Relaxed structures from a DFT study of the reaction MoI4* → MoI3* + I* on Si-terminated tetragonal MoSi2(112) precovered with 6.5 CH3 per nm²

They can include metastable forms and reference structures, such as a clean host or a free molecule. Learned potentials proposed many of the starting structures, and made any amorphous part.

A slab (C8H24Mo24Si60), relaxed in rev-vdW-DF2 with the first 48 atoms held:
116
Lattice="12.8556 0 0 -3.222 9.6417 0 0 0 25" pbc="T T F"
Si 3.178 3.18 6
Si 9.606 3.18 6
Si -0.039 6.394 6
Si 6.389 6.394 6
Si 3.172 9.608 6
Si 9.6 9.608 6
Si 5.609 2.397 6.673
Si 12.036 2.397 6.673
Si 2.392 5.611 6.673
Si 8.82 5.611 6.673
Si -0.825 8.825 6.673
Si 5.603 8.825 6.673
Mo 1.581 1.583 7.321
Mo 8.009 1.583 7.321
Mo 4.793 4.797 7.321
Mo 11.22 4.797 7.321
Mo 1.576 8.011 7.321
Mo 8.004 8.011 7.321
Si 3.982 0.769 7.968
Si 10.41 0.769 7.968
Si 0.765 3.983 7.968
Si 7.193 3.983 7.968
Si 3.977 7.197 7.968
Si 10.404 7.197 7.968
Si 3.196 3.199 8.641
Si 9.624 3.199 8.641
Si -0.02 6.413 8.641
Si 6.407 6.413 8.641
Si 3.191 9.627 8.641
Si 9.619 9.627 8.641
Mo 5.597 2.385 9.289
Mo 12.024 2.385 9.289
Mo 2.38 5.599 9.289
Mo 8.808 5.599 9.289
Mo -0.836 8.813 9.289
Mo 5.591 8.813 9.289
Si 1.57 1.571 9.937
Si 7.997 1.571 9.937
Si 4.781 4.785 9.937
Si 11.209 4.785 9.937
Si 1.564 7.999 9.937
Si 7.992 7.999 9.937
Si 4 0.787 10.609
Si 10.428 0.787 10.609
Si 0.784 4.001 10.609
Si 7.212 4.001 10.609
Si 3.995 7.215 10.609
Si 10.423 7.215 10.609
Mo 9.623 3.189 11.225
Mo 3.185 9.621 11.241
Mo 3.185 3.18 11.266
Mo -0.03 6.418 11.268
Mo 6.402 6.413 11.271
Mo 9.614 9.613 11.277
Si 2.43 5.535 11.838
Si -0.899 8.879 11.845
Si 5.611 2.395 11.886
Si 11.998 2.406 11.905
Si 8.826 5.578 11.908
Si 5.6 8.824 11.992
Si 11.239 4.819 12.536
Si 1.716 8.042 12.452
Si 8.05 1.621 12.732
Si 8.015 8.004 12.676
Si 1.588 1.592 12.78
Si 4.793 4.762 12.783
Mo 4.026 0.757 13.123
Mo 7.211 3.988 13.123
Mo 10.474 0.838 13.182
Mo 0.75 4.029 13.16
Mo 3.969 7.213 13.156
Mo 10.463 7.153 13.228
Si 6.451 0 13.832
Si 12.762 0.098 13.809
Si 6.476 6.293 13.815
Si 3.146 3.135 13.87
Si -0.067 8.159 13.986
Si 1.982 6.044 14.143
Si 9.435 3.008 14.45
Si 5.657 2.381 14.502
Si 11.992 2.549 14.529
Si 8.976 5.409 14.498
Si -0.505 5.819 14.566
H 9.302 0.377 14.84
H -2.525 7.619 15.246
Si 5.214 7.744 15.237
C -2.712 8.742 15.314
H 7.426 8.862 15.387
C 6.395 9.194 15.546
H -1.797 9.194 15.728
H 9.343 8.784 16.069
H 8.216 1.68 16.223
C 8.902 2.535 16.244
C 8.597 5.819 16.346
C -0.504 2.21 16.387
C 5.426 2.391 16.406
H 9.546 0.005 16.545
H 0.581 2.036 16.481
C -0.645 5.743 16.468
H 8.396 6.894 16.458
H 4.517 1.831 16.668
H 5.311 3.433 16.745
H 8.37 3.368 16.717
H 7.691 5.282 16.661
H 11.815 1.329 16.767
H -1.423 5.032 16.776
H 4.364 6.011 16.822
H 6.281 1.95 16.934
H 9.762 2.275 16.877
H 0.313 5.413 16.897
H -0.899 6.731 16.882
C 4.788 7.019 16.93
H -0.756 3.07 17.022
H 9.421 5.555 17.024
H 4.029 7.656 17.415
H 5.668 6.977 17.59
